Calculated properties

We ran r²SCAN on an O atom (neighbours Zn at 1.85 Å (which has 3 O), In at 2.06 Å (5 O), In at 2.15 Å (5 O); 3.59 Å from the defect) at an O vacancy holding one H (charge 0; as H on metal; the missing O was bonded to 2 In and 1 Zn; nearest metals In at 1.6 Å, Zn at 2.4 Å, In at 2.4 Å, Ga at 3.0 Å and In at 3.7 Å) in low-density a-InGaZnO4 model with ρ = 4.75 g·cm⁻³ (remark: a learned potential made the glass; it may ionize in a larger cell; this form is never the stable one in HSE06) and found that its spin-up minus spin-down s-electron count in the atomic PAW sphere is 0.007 electrons and its p-orbital spin population in the atom's PAW sphere is 0.060 electrons.

We ran RPBE//r²SCAN+rVV10 on the reaction O(g) → O(surface) on O-covered Ag(100) at a coverage of 9.0 O atoms/nm², starting from the clean surface (A = 1.33 nm² per surface cell) (remark: r2SCAN+rVV10 missed its lab check; a rebuilt layer, which a real surface needn't reach) and found that its mean energy of reaction for building up this coverage from zero is -3.07 eV.

When a Si dangling bond (backed by two N and one O) with added S near the interface of SiO2 on Si3N4 (z = 0.7 Å into amorphous Si3N4, with z = 0 at interface 2) is calculated with HISS (remark: one site in one model; a lower structure may be missing; the same calculation in HSE06 missed its lab check), the E(0/-1) − E_V, with E_V of amorphous Si3N4 is 2.37 eV.

We ran DD-PBE0 on HSE06 geometries on Pt on Ga's site in zinc-blende GaP (space group F-43m) (charge +1, spin 1, about Cs symmetry, nucleus: P with 4 Ga at 2.36 Å, 5.95 Å from the atom with the most spin, mean of 2 alike) (remark: the ground state is unsure; the isotropic part lacks core polarization) and found that its A_iso(³¹P) is 22.9 MHz and its axial hyperfine parameter b of phosphorus-31 (with A∥ = a + 2b) is 5.08 MHz.

We ran r²SCAN+rVV10//rev-vdW-DF2 on HCOOH* → HCO* + OH* on CO-precovered Ru(0001) (5.9 CO/nm²) (lateral cell area: 1.02 nm²) (remark: the same calculation in rev-vdW-DF2 missed its lab check on clean surfaces' barriers; any barrier to entering the layer is left out) and found that its transition-state energy referenced to the vapor-phase reactant is -0.73 eV.

We ran binary-encounter-Bethe (BEB) theory on G0W0 levels//ωB97X-D3(BJ) on gaseous Si(NMe2)2(OH) (name: bis(dimethylamido)(hydroxo)silicon) (remark: this method missed its lab check) and found that its peak value of the total electron ionisation cross-section Q_ion is 22.7 Å².

When Be on C's site next to interstitial H in C (space group Fd-3m) (in its lowest form at each charge) is calculated with DD-r²SCAN, the ε(1-/0) − E_v is 0.91 eV, the pressure dependence of the (0/-1) level above E_V, d(E_T − E_V)/dP is -2 meV/GPa and the pressure derivative of the (0/-1) level depth below the conduction-band minimum is 8 meV/GPa.

When the aqueous equilibrium [Pt(C2H3N3)(H2O)3]²⁺ ⇌ [Pt(C2H3N3)(OH)(H2O)2]⁺ + H⁺ (ligand, in any protonation state: 1,2,4-triazole) is calculated with DLPNO-CCSD(T)/CBS//B3LYP-D4 plus ωB97M-V/SMD solvation with no outer waters and a literature proton hydration energy (remark: the same calculation in ωB97M-V/SMD missed its lab check; the method's mean absolute error on like measurements is 4.4 log units), the negative base-10 logarithm of the acid dissociation constant at 25 °C is -1.2.

We ran r²SCAN with half a core hole on an O atom (of a hydroxyl; neighbours In at 2.18 Å (which has 5 O), In at 2.30 Å (6 O), In at 2.63 Å (6 O); H at 0.978 Å; 0.98 Å from the defect) at interstitial H (charge +1; as a hydroxyl; nearest metals Zn at 2.7 Å, In at 2.7 Å, In at 2.9 Å, Zn at 3.0 Å and In at 3.2 Å) in amorphous In-Zn mixed oxide with a molar In-to-Zn ratio of 2:1 (remark: such values missed their lab check; a learned potential made the glass) and found that its O K-edge XAS onset shift vs. the same atom in the defect-free structure is 2.11 eV and its O K-edge absorption centroid shift relative to the same atom without the defect is 1.38 eV.

We ran HSE on Ti on Zn's site in zinc-blende ZnSe (space group F-43m) (in its lowest form at each charge) (remark: not checked against measurements) and found that its thermodynamic transition level ε(+2/+1) relative to the valence band maximum at a hydrostatic volumetric strain of -1.5% is 0.293 eV, its thermodynamic transition level ε(+2/+1) relative to the valence band maximum at a hydrostatic volumetric strain of +1.5% is 0.355 eV, its charge transition level ε(+2/+1) relative to the VBM at -2% biaxial strain in the (001) plane, most favorable defect orientation is 0.210 eV, its charge transition level ε(+2/+1) relative to the VBM at +2% biaxial strain in the (001) plane, most favorable defect orientation is 0.250 eV, its defect level E(+2/+1) − E_v in the most stable orientation, uniaxially stressed along [110] to -1% strain is 0.265 eV and its defect level E(+2/+1) − E_v in the most stable orientation, uniaxially stressed along [110] to +1% strain is 0.304 eV.

We ran ωB97M-V//r²SCAN+rVV10 on the reaction OH* + H* → H2O(g) (recombinative desorption) at an adatom and the nearest rest atom (N-H and Al-OH) on N-adatom-decorated AlN(0001)-(2×2) covered with H apart from the reacting site (lateral cell area of 1.00 nm²) (remark: r2SCAN+rVV10 missed its lab check on barriers; the saddle may be that of another motion) and found that its activation energy barrier (E_a) is 2.91 eV.

When a scandium–magnesium defect pair (ScSi–MgSi) in 4H-SiC (4H polytype, charge +1, spin 2, on the hexagonal site of Si and the quasi-cubic site of Si, about Cs symmetry, nucleus: Si with 4 C at 1.86 to 1.89 Å, 5.98 Å from the atom with the most spin, mean of 2 alike) is calculated with DD-PBE0 on HSE06 geometries (remark: the ground state is unsure), the Voronoi spin population of the atom is 0.006 electrons.

We ran LAK on r²SCAN geometries on a Ga atom (neighbours O at 1.82, 1.83, 1.83 and 1.86 Å; nearest metal Ga at 3.00 Å; 4.67 Å from the defect) at an O vacancy holding one H (charge 0; as H on metal; the missing O was bonded to 3 Ga; nearest metals Ga at 1.9 Å, Ga at 2.0 Å, Ga at 2.4 Å, Zn at 2.9 Å and Zn at 3.4 Å) in amorphous Ga-Zn mixed oxide with a molar Ga-to-Zn ratio of 1:1 (remark: not checked against measurements; a learned potential made the glass; it may ionize in a larger cell; the isotropic part lacks core polarization; this form is never the stable one in HSE06) and found that its isotropic average Tr(A)/3 of the ⁶⁹Ga hyperfine tensor is 101 MHz, its principal value of A(⁶⁹Ga) with the smallest magnitude is 98.0 MHz, its intermediate-magnitude principal value of the ⁶⁹Ga hyperfine tensor is 99.0 MHz and its principal value of A(⁶⁹Ga) with the largest magnitude is 106 MHz.

We ran LC-ωPBE-D3(BJ)/SMD//B3LYP-D4 on the oxidation of the Si-Si bond in the silicon cluster model SiH(SiH3)2-SiH3 by H2O2 in aqueous solution (1 additional explicit water molecule(s), etchant 1 mol/L, stepwise oxidation) (remark: this method missed its lab check) and found that its effective activation Gibbs energy at 25 °C (maximum rise above the lowest preceding minimum, reactants included) is 149.5 kJ mol⁻¹ and its log10 of the Eyring rate constant per bond (s⁻¹) at 25 °C and 1 M etchant is -13.4.

We ran rev-vdW-DF2//r²SCAN+rVV10 on the removal of one surface atom as NbBr3(g) on Br-covered Nb(110) at a coverage of 13.0 Br atoms/nm², starting from the clean surface (A = 0.92 nm² per surface cell) (remark: not checked against measurements; a rebuilt layer, which a real surface needn't reach; an upper bound) and found that its removal energy at the easiest site found, with any ligands taken from the surface is 1.02 eV.

When Ir on Hf's site in monoclinic HfO2 (space group P21/c) (charge 0, spin 1/2, about C1 symmetry, nucleus: O with 1 Ir at 2.13 Å and 3 Hf at 2.17 to 2.32 Å, 2.13 Å from the atom with the most spin) is calculated with HSE, the ¹⁷O HFC principal value A_ii (lowest in magnitude) is -2.09 MHz, the ¹⁷O A-tensor eigenvalue of intermediate magnitude is -3.23 MHz, the ¹⁷O A-tensor eigenvalue of largest magnitude is -12.9 MHz and the A_iso^core(¹⁷O) is 1.54 MHz.

We ran HISS on N on Si's site near the interface of pseudomorphic Si0.75Ge0.25 on Si(001) (0.3 Å deep in Si0.75Ge0.25 from interface 1, site coordinated by 1 Ge and 3 Si) (remark: one site in one model; shallow levels aren't counted) and found that its energetically favoured charge state with E_F at the top of the Si0.75Ge0.25 valence band is 1 e and its q (E_F at Si0.75Ge0.25 CBM) is -1 e.

We ran harmonic transition-state theory on rev-vdW-DF2 on OH* + * → H* + O* on Co/Si-terminated CoSi2(110), with * a surface site (remark: this method missed its lab check on barriers) and found that its log10(k_1/s⁻¹), forward step, T = 200 °C is 5.5, its log10(k_1/s⁻¹), forward step, T = 300 °C is 6.8, its log10(k_1/s⁻¹), forward step, T = 400 °C is 7.7 and its log10(k_rev/s⁻¹) at 300 °C, per site at unit coverages is 1.7.

When platinum in an interstitial position (Pt_i) in cubic AlGa7As8 (space group F-43m) (alloy with ordered site occupancies) is calculated with r²SCAN with HSE06 band edges (remark: a lower state may be missing; a further charge may be stable), the most positive thermodynamically stable charge state is 1 e and the lowest stable net charge is 0.00 e.

We ran harmonic transition-state theory on rev-vdW-DF2 on the reaction Ta((CH3)3CN)(N(CH3)2)(NH)* + H* → Ta((CH3)3CN)(NH)* + HN(CH3)2* on N-terminated ε-TaN(10-11) (remark: this method missed its lab check on barriers; the saddle is only one stage's, and another may be higher; DFT didn't follow the whole path) and found that its log10 of the site-normalized forward rate constant in s⁻¹ at unit coverages, 200 °C is -13.9, its log10 of the site-normalized forward rate constant in s⁻¹ at unit coverages, 300 °C is -9.1, its log10 of the site-normalized forward rate constant in s⁻¹ at unit coverages, 400 °C is -5.7 and its log10(k_rev/s⁻¹) at 300 °C, per site at unit coverages is 2.5.

We ran RPBE//rev-vdW-DF2 on Al(CH3)3 on the Rh(111) surface at a hexafluoroacetylacetonate precoverage of 1.3 nm⁻² (1.57 nm² cell, hfac: hexafluoroacetylacetonate) (remark: the same calculation in rev-vdW-DF2 missed its lab check on clean surfaces; an adsorbed state may be short-lived; the clean surface's cell may differ in width) and found that its change in adsorbate binding energy from the clean surface (positive = weakened, negative = strengthened) is 0.07 eV.

When an O atom (bonded to 2 In and 2 Zn; 3.81 Å from the defect) at interstitial H (charge -1; as H on metal; nearest metals Zn at 1.6 Å, In at 1.9 Å, Zn at 2.1 Å, Zn at 2.6 Å and Zn at 3.2 Å) in amorphous In-Zn oxide (In:Zn = 1:2) is calculated with LAK on r²SCAN geometries (remark: such values missed their lab check; a learned potential made the glass; usually not the lowest form at this charge), the ¹⁷O quadrupolar coupling constant C_Q is -2.29 MHz.

When C interstitial near the 4H-SiC(11-20)/nitrided SiO2 interface (depth 0.9 Å in 4H-SiC (interface 2), coordination 1C+2Si for q = +2, 4Si for q = -2) is calculated with HSE (remark: one site in one model; the defect moves or rebonds away from this site), the total spin moment in charge state -1 is 1 Bohr magnetons, the shortest bond length of the C atom, to Si, charge state -1 is 1.862 Å, the IAO atomic charge of C for the defect in charge state -1 is -1.07 e and the max. Hirshfeld spin per atom (C, q = -1) is 0.45 Bohr magnetons.

We ran PBEsol (partly with r²SCAN force constants) + T-matrix and Boltzmann transport on titanium on the boron site (TiB) in cubic BAs (defect charge -1, 2S = 2, off-center Ti (vacancy-interstitial-like geometry), n_def = 1×10²⁰ cm⁻³, phonon-carrier scattering not included) (remark: the same calculation in r2SCAN missed its lab check on dopants that give free carriers; leaves out scattering by the defect's spin or reorientation; from a small supercell, whose images affect the defect strongly; sensitive to a small gap between the defect's levels) and found that its average inverse relaxation time for phonon-defect scattering at 1.5 THz (force-constant change ΔK only) is 1.1 ns⁻¹, its average inverse relaxation time for phonon-defect scattering at 2 THz (force-constant change ΔK only) is 5.5 ns⁻¹, its average inverse relaxation time for phonon-defect scattering at 3 THz (force-constant change ΔK only) is 180 ns⁻¹, its average inverse relaxation time for phonon-defect scattering at 4 THz (force-constant change ΔK only) is 120 ns⁻¹, its average inverse relaxation time for phonon-defect scattering at 6 THz (force-constant change ΔK only) is 160 ns⁻¹ and its average inverse relaxation time for phonon-defect scattering at 8 THz (force-constant change ΔK only) is 100 ns⁻¹.

We ran RPBE//rev-vdW-DF2 on HF* + * → F* + H* on Al/Ru-terminated RuAl(110), with * a surface site and found that its activation energy from the adsorbed reactant is 0.32 eV and its transition-state energy referenced to the vapor-phase reactant is 0.27 eV.

When the pre-reaction complex of the gas-phase protolysis Ga(CH3)2(OH) + H2O → Ga(CH3)(OH)2 + CH4 (spin multiplicity 1) is calculated with ωB97X-D3(BJ), the interatomic distance R(Ga-C) for the bond cleaved during the reaction is 1.96 Å, the bond order (Mayer) of the Ga–C bond broken on going from reactants to products is 1.05, the interatomic distance R(H-O) for the bond cleaved during the reaction is 0.97 Å, the bond order (Mayer) of the H–O bond broken on going from reactants to products is 0.96, the gallium–oxygen distance for the bond that the reaction forms is 2.21 Å and the Mayer bond order of the Ga–O bond formed in the reaction is 0.33.

When gaseous V(OH)(OEt)3 (name: triethoxo(hydroxo)vanadium) is calculated with binary-encounter-Bethe (BEB) theory on Hartree-Fock orbitals with an ωB97M-V threshold (remark: not checked against measurements), the electron-impact ionisation rate coefficient for Maxwellian electrons at kT = 2 eV is 3.3e-16 m³/s, the electron-impact ionisation rate coefficient for Maxwellian electrons at kT = 3 eV is 2.9e-15 m³/s, the electron-impact ionisation rate coefficient for Maxwellian electrons at kT = 5 eV is 2.3e-14 m³/s and the electron-impact ionisation rate coefficient for Maxwellian electrons at kT = 10 eV is 1.4e-13 m³/s.

When the gas-phase oxidative addition Ir(EtCp)(CO) + CH3OH → IrH(CH3O)(EtCp)(CO) is calculated with transition-state theory with Eckart tunneling on ωB97M-V//ωB97X-D3(BJ) (remark: this method missed its lab check on rates; needs a change of spin, so may be far slower; overstated, as the saddle lies below the reactants; may be far slower at low pressure; a path in another spin may be far faster; strong spin-orbit coupling is left out), the log10 of the singlet-channel reaction efficiency k/k_coll at 100 °C in the high-pressure limit is -1.5, the log10 of the singlet-channel reaction efficiency k/k_coll at 200 °C in the high-pressure limit is -2.5, the log10 of the singlet-channel reaction efficiency k/k_coll at 300 °C in the high-pressure limit is -3.2 and the log10 of the singlet-channel reaction efficiency k/k_coll at 400 °C in the high-pressure limit is -3.6.

We ran HISS + one-dimensional multiphonon theory with HSE06 coupling on rhenium on the titanium site (ReTi) in tetragonal TiSrO3 (spin-polarized, total moment 0 μB at charge state +3 and 1 μB at charge state +2) (remark: depends on the cell's size; may include a distortion of the host itself; depends on where the coupling is taken; such values missed their lab check badly, and real capture can be far faster) and found that its direct multiphonon hole capture cross-section at 300 K, charge state +2 is 2.6e-20 cm².

We ran PBEsol at r²SCAN's lattice on a nitrogen–beryllium defect pair (NAs–BeGa) in GaAs (charge -1, C3v symmetry, local vibrational mode: the 3rd highest of 4) and found that its harmonic wavenumber for a supercell of 64 lattice sites with single-k-point sampling is 376 cm^-1.

We ran DD-PBE0 on HSE06 geometries on a sulfur–oxygen defect pair (SN–ON) in c-BN (charge +1, spin 1/2, about Cs symmetry, nucleus: S with 4 B at 1.70 to 1.79 Å, part of the defect, 1.7 Å from the atom with the most spin) (remark: this charge is never the stable one) and found that its e²Qq/h of ³³S is -1.49 MHz and its Voronoi spin population of the atom is 0.060 electrons.

We ran GGA-PBEsol on α-In2Se3-type monolayer Ga2SSe2 (S-Ga-Se-Ga-Se, bottom to top) (reversed form (fourfold metal above) on the polar form's lattice, polar form being the one with its fourfold metal below) (remark: not checked against measurements) and found that its VBM energy with the top-side vacuum level set to zero is -4.833 eV and its E_CBM w.r.t. the vacuum above the top surface is -3.603 eV.